Computed values

formula  space group  system  method  N(E) within ~0.2 eV of E_F [states/eV per atom]  strain-induced change in total energy [meV/atom]  direction-averaged in-plane stress σ_ip (positive for tension) [GPa]
TiWVC3  P3m1  -0.5% biaxial strain in the (10-10) plane  r2SCAN meta-GGA  0.458  1.047  -3.415